DFT results

Within MS2, monoclinic Sc3TlIn2Te6 (C2/m) (remark: doubtful: it includes the strain energy of another functional's geometry) is found to have an enthalpy of mixing ΔH_mix from the R-3m end members ScInTe2 and ScTlTe2 of 0.765 meV atom⁻¹.